Calculated properties

According to r2SCAN, Nb3Ca2Ge4 in No. 14 has a partial DOS of Ca 3d states at E_F per eV and Ca atom of 0.36, a partial DOS of Nb 4d states at E_F per eV and Nb atom of 1.11, a partial DOS of Ge 4s states at E_F per eV and Ge atom of 0.015 and a partial DOS of Ge 4p states at E_F per eV and Ge atom of 0.17.